r²SCAN run on Al substituting for Si at the Σ9 (221)[1-10] symmetric tilt grain boundary in fluorite CoSi2, Si-site substitution, d = 0.2 Å from the GB plane, GB area per solute 1.27 nm² (remark: not checked against measurements) finished: solute binding energy relative to a substitutional site in bulk CoSi2, negative if bound = 0.04 eV